trigonal Na₃ClI₂ [P3̄m1, No. 164] was studied in HSE06@PBE, where its calculated minimum direct energy gap equals 4.184 eV.